crystal  space group  theory  remark  result
LaTiNi2Ge2  P-3m1, #164  SevenNet-l3i5 (machine-learned potential)  -  Hill shear modulus 35.05 GPa; Young's modulus (Voigt–Reuss–Hill average) 95.48 GPa; elastic constant C11 178.9 GPa; elastic constant C12 92.41 GPa; elastic constant C13 84.55 GPa; elastic constant C33 160.6 GPa
CrRuIrGa  F-43m, #216  PET-OMat-S (machine-learned potential)  not the ground state  Hill shear modulus 110.2 GPa; Young's modulus (Voigt–Reuss–Hill average) 285.8 GPa; elastic constant C11 339.7 GPa; elastic constant C12 180.7 GPa; elastic constant C44 137.2 GPa; Hill-averaged Poisson ratio 0.296
Ru11Rh3  P3m1, #156  MACE-MPA-0 (machine-learned potential)  -  Hill shear modulus 192.2 GPa; Young's modulus (Voigt–Reuss–Hill average) 484.2 GPa; elastic constant C11 641.5 GPa; elastic constant C12 203.7 GPa; elastic constant C13 188.6 GPa; elastic constant C33 582.9 GPa
B2Al3N5  Imm2, #44  DFT (PBEsol)  -  Hill shear modulus 160.9 GPa; Young's modulus (Voigt–Reuss–Hill average) 397.8 GPa; Hill-averaged Poisson ratio 0.236; Vickers hardness HV from an empirical formula 24.30 GPa; longitudinal wave velocity of the polycrystalline aggregate 11.76 km/s; S-wave velocity of the polycrystalline material 6.911 km/s
ordered InP0.2As0.2Sb0.6  Imm2, #44  PET-OMAD-S (machine-learned potential)  -  Hill shear modulus 21.09 GPa; Young's modulus (Voigt–Reuss–Hill average) 54.91 GPa; Hill-averaged Poisson ratio 0.302; Vickers hardness HV from an empirical formula 3.185 GPa; longitudinal wave velocity of the polycrystalline aggregate 3.660 km/s; S-wave velocity of the polycrystalline material 1.950 km/s
Co2Ir3Al5  C2/m, #12  MACE-MPA-0 (machine-learned potential)  -  Hill shear modulus 106.2 GPa; Young's modulus (Voigt–Reuss–Hill average) 275.0 GPa; highest zone-center phonon frequency of the computed cell 344.8 1/cm; Hill-averaged Poisson ratio 0.295; longitudinal wave velocity of the polycrystalline aggregate 5.872 km/s; S-wave velocity of the polycrystalline material 3.168 km/s
Fe2Pt3Ni4  C2/m, #12  EAM (force field)  -  Hill shear modulus 53.38 GPa; Young's modulus (Voigt–Reuss–Hill average) 146.7 GPa; highest zone-center phonon frequency of the computed cell 264.0 1/cm; Hill-averaged Poisson ratio 0.374; longitudinal wave velocity of the polycrystalline aggregate 4.293 km/s; S-wave velocity of the polycrystalline material 1.923 km/s
Hf5CN4  I4/mmm, #139  PET-OMAD-S (machine-learned potential)  -  Hill shear modulus 164.1 GPa; Young's modulus (Voigt–Reuss–Hill average) 406.7 GPa; elastic constant C11 466.4 GPa; elastic constant C12 207.8 GPa; elastic constant C13 105.8 GPa; elastic constant C33 566.8 GPa
Ca2HgO3  Immm, #71  DFT (PBEsol)  -  Hill shear modulus 31.80 GPa; Young's modulus (Voigt–Reuss–Hill average) 87.55 GPa; Hill-averaged Poisson ratio 0.377; longitudinal wave velocity of the polycrystalline aggregate 4.918 km/s; S-wave velocity of the polycrystalline material 2.189 km/s; Debye temperature (elastic) 307.2 K
Pb3CdSeTe3  Amm2, #38  PET-OMat-S (machine-learned potential)  -  Hill shear modulus 16.15 GPa; Young's modulus (Voigt–Reuss–Hill average) 41.99 GPa; Hill-averaged Poisson ratio 0.300; longitudinal wave velocity of the polycrystalline aggregate 2.735 km/s; S-wave velocity of the polycrystalline material 1.463 km/s; Debye temperature (elastic) 151.8 K
ZrTaPtGe2  Cm, #8  SevenNet-0 (machine-learned potential)  -  Hill shear modulus 20.26 GPa; Young's modulus (Voigt–Reuss–Hill average) 57.78 GPa; highest zone-center phonon frequency of the computed cell 253.5 1/cm; Hill-averaged Poisson ratio 0.426; longitudinal wave velocity of the polycrystalline aggregate 3.713 km/s; S-wave velocity of the polycrystalline material 1.335 km/s
Ta2Si3C5  Cm  PET-OMat-S (machine-learned potential)  -  Hill shear modulus 75.97 GPa; Young's modulus (Voigt–Reuss–Hill average) 201.4 GPa; highest zone-center phonon frequency of the computed cell 771.3 1/cm; Hill-averaged Poisson ratio 0.326; longitudinal wave velocity of the polycrystalline aggregate 6.461 km/s; S-wave velocity of the polycrystalline material 3.284 km/s
TiAl3Cu12  Fmm2, #42  PET-MAD-S 1.6 (machine-learned potential)  -  Hill shear modulus 62.11 GPa; Young's modulus (Voigt–Reuss–Hill average) 162.1 GPa; highest zone-center phonon frequency of the computed cell 311.1 1/cm; alloy formation enthalpy from the Pmmn parent compounds TiCu3 and AlCu3 27.51 meV per atom; Hill-averaged Poisson ratio 0.305; longitudinal wave velocity of the polycrystalline aggregate 5.400 km/s
ZnAl2Se4  Fd-3m  MACE-MPA-0+D3(BJ) (machine-learned potential)  -  Hill shear modulus 33.47 GPa; Young's modulus (Voigt–Reuss–Hill average) 88.13 GPa; elastic constant C11 105.8 GPa; elastic constant C12 67.24 GPa; elastic constant C44 48.39 GPa; Hill-averaged Poisson ratio 0.317
K2SiAs2  Ibam, #72  DFT (PBEsol)  -  Hill shear modulus 11.12 GPa; Young's modulus (Voigt–Reuss–Hill average) 28.80 GPa; Hill-averaged Poisson ratio 0.294; longitudinal wave velocity of the polycrystalline aggregate 3.606 km/s; S-wave velocity of the polycrystalline material 1.946 km/s; Debye temperature (elastic) 210.6 K
ScPd2In7  I4/mmm, #139  SevenNet-0 (machine-learned potential)  -  Hill shear modulus 8.42 GPa; Young's modulus (Voigt–Reuss–Hill average) 24.17 GPa; elastic constant C11 77.70 GPa; elastic constant C12 50.14 GPa; elastic constant C13 58.17 GPa; elastic constant C33 76.91 GPa
KGeTe3  P-1, #2  PET-OMat-S (machine-learned potential)  -  Hill shear modulus 5.40 GPa; Young's modulus (Voigt–Reuss–Hill average) 13.91 GPa; Hill-averaged Poisson ratio 0.289; longitudinal wave velocity of the polycrystalline aggregate 2.048 km/s; S-wave velocity of the polycrystalline material 1.116 km/s; Debye temperature (elastic) 110.3 K
Ca2MgRh2  P4/mbm, #127  SevenNet-0 (machine-learned potential)  -  Hill shear modulus 14.78 GPa; Young's modulus (Voigt–Reuss–Hill average) 41.15 GPa; elastic constant C11 80.29 GPa; elastic constant C12 62.22 GPa; elastic constant C13 51.39 GPa; elastic constant C33 80.91 GPa
BeCd3TeSe3  R3m  PET-MAD-S 1.6 (machine-learned potential)  -  Hill shear modulus 20.02 GPa; Young's modulus (Voigt–Reuss–Hill average) 53.01 GPa; highest zone-center phonon frequency of the computed cell 415.6 1/cm; alloy formation enthalpy from the P-43m parent compounds BeCd3Se4 and BeCd3Te4 15.62 meV per atom; Hill-averaged Poisson ratio 0.324; longitudinal wave velocity of the polycrystalline aggregate 3.743 km/s
AlInGa6As2Sb6  Cm  PET-MAD-S 1.6 (machine-learned potential)  -  Hill shear modulus 29.37 GPa; Young's modulus (Voigt–Reuss–Hill average) 73.92 GPa; highest zone-center phonon frequency of the computed cell 320.4 1/cm; alloy formation enthalpy from the P3m1 parent compounds InGa3AsSb3 and AlGa3AsSb3 0.481 meV per atom; Hill-averaged Poisson ratio 0.259; Vickers hardness HV from an empirical formula 4.435 GPa
BaCa2P2  P-3m1, #164  r2SCAN meta-GGA  -  Hill shear modulus 24.46 GPa; Young's modulus (Voigt–Reuss–Hill average) 61.53 GPa; elastic constant C11 75.25 GPa; elastic constant C12 33.16 GPa; elastic constant C13 27.55 GPa; elastic constant C33 58.49 GPa
BaSc2HfO6  Pmc2_1, #26  MACE-MPA-0 (machine-learned potential)  -  Hill shear modulus 60.85 GPa; Young's modulus (Voigt–Reuss–Hill average) 160.3 GPa; Hill-averaged Poisson ratio 0.318
DyY3Ni2Ge6  P6/mmm, #191  MACE-MPA-0 (machine-learned potential)  -  Hill shear modulus 50.63 GPa; Young's modulus (Voigt–Reuss–Hill average) 128.5 GPa; elastic constant C11 181.6 GPa; elastic constant C12 83.10 GPa; elastic constant C13 51.33 GPa; elastic constant C33 124.3 GPa
Hg2ZnSeTe2  Cm, #8  DFT (PBEsol)  -  Hill shear modulus 17.08 GPa; Young's modulus (Voigt–Reuss–Hill average) 45.77 GPa; Hill-averaged Poisson ratio 0.340; longitudinal wave velocity of the polycrystalline aggregate 3.104 km/s; S-wave velocity of the polycrystalline material 1.528 km/s; Debye temperature (elastic) 163.8 K
Cs6Sn2Bi5Sb  P1, #1  PET-MAD-S 1.6 (machine-learned potential)  -  Hill shear modulus 8.16 GPa; Young's modulus (Voigt–Reuss–Hill average) 20.57 GPa; highest zone-center phonon frequency of the computed cell 136.1 1/cm; alloy formation enthalpy from the Cm parent compounds Cs3SnSb3 and Cs3SnBi3 1.985 meV per atom; Hill-averaged Poisson ratio 0.261; longitudinal wave velocity of the polycrystalline aggregate 2.152 km/s
La6Ag3Au  Amm2  MACE-MPA-0 (machine-learned potential)  -  Hill shear modulus 16.84 GPa; Young's modulus (Voigt–Reuss–Hill average) 44.14 GPa; highest zone-center phonon frequency of the computed cell 96.26 1/cm; alloy formation enthalpy from the I4/mmm parent compounds La3Au2 and La3Ag2 0.703 meV per atom; Hill-averaged Poisson ratio 0.311; longitudinal wave velocity of the polycrystalline aggregate 2.834 km/s
Mo2Zn  P-3m1, #164  PET-MAD-S 1.6 (machine-learned potential)  -  Hill shear modulus 97.08 GPa; Young's modulus (Voigt–Reuss–Hill average) 251.7 GPa; elastic constant C11 353.5 GPa; elastic constant C12 166.8 GPa; elastic constant C13 126.5 GPa; elastic constant C33 316.2 GPa
K2PdH6  Fm-3m  WC  -  Hill shear modulus 9.03 GPa; Young's modulus (Voigt–Reuss–Hill average) 22.91 GPa; elastic constant C11 28.29 GPa; elastic constant C12 10.65 GPa; elastic constant C44 9.17 GPa; Hill-averaged Poisson ratio 0.269
InHf2Zr3N4  C2/m, #12  PET-MAD-S 1.6 (machine-learned potential)  -  Hill shear modulus 78.18 GPa; Young's modulus (Voigt–Reuss–Hill average) 202.6 GPa; highest zone-center phonon frequency of the computed cell 695.3 1/cm; alloy formation enthalpy from the C2/m parent compounds InHf5N4 and InZr5N4 -11.52 meV per atom; Hill-averaged Poisson ratio 0.296; longitudinal wave velocity of the polycrystalline aggregate 5.460 km/s
SnPbSb2O4Cl2  Amm2, #38  MACE-MPA-0 (machine-learned potential)  -  Hill shear modulus 19.22 GPa; Young's modulus (Voigt–Reuss–Hill average) 49.98 GPa; highest zone-center phonon frequency of the computed cell 550.5 1/cm; Hill-averaged Poisson ratio 0.300; longitudinal wave velocity of the polycrystalline aggregate 3.356 km/s; S-wave velocity of the polycrystalline material 1.793 km/s
VAl5  P6_322, #182  MACE-MPA-0 (machine-learned potential)  -  Hill shear modulus 57.09 GPa; Young's modulus (Voigt–Reuss–Hill average) 145.1 GPa; elastic constant C11 177.1 GPa; elastic constant C12 73.99 GPa; elastic constant C13 61.35 GPa; elastic constant C33 200.9 GPa
ordered Cu2SiTe0.5Se2.5  P1, #1  PET-OMAD-S (machine-learned potential)  -  Hill shear modulus 28.17 GPa; Young's modulus (Voigt–Reuss–Hill average) 74.40 GPa; highest zone-center phonon frequency of the computed cell 403.6 1/cm; alloy formation enthalpy from the Cc parent compounds Cu2SiSe3 and Cu2SiTe3 12.59 meV per atom; Hill-averaged Poisson ratio 0.320; longitudinal wave velocity of the polycrystalline aggregate 4.415 km/s